Calculated properties

formula	system	theory	remark	result
adsorbed Ti(CH3NCH2)(N(CH3)2)3 on Ti5Si3(0001) (Si/Ti termination)	-	rev-vdW-DF2	the program warned about an electronic state; some starts fell apart, so it may be short-lived	longest carbon-nitrogen bond length in the adsorbate 1.48 angstrom
Mo((CH3)3CN)(N(CH3)2)2 adsorbed on Mo/Si-terminated tetragonal MoSi2(110)	-	rev-vdW-DF2	-	longest carbon-nitrogen bond length in the adsorbate 1.48 angstrom
Al(Me-amd)(CH3) adsorbed on Al/Cu-terminated η2-CuAl(001) (axes b < c < a)	Me-amd: N,N'-dimethylacetamidinate	rev-vdW-DF2	-	longest carbon-nitrogen bond length in the adsorbate 1.55 angstrom; length of the C–C bond in the adsorbed state 1.52 angstrom
Ti(N(CH3)2)2Cl2 adsorbed on Si-terminated C49-TiSi2(021) (axes a < c < b)	-	rev-vdW-DF2	some starts fell apart, so it may be short-lived	longest carbon-nitrogen bond length in the adsorbate 1.48 angstrom; longest titanium-chlorine bond length in the adsorbate 2.36 angstrom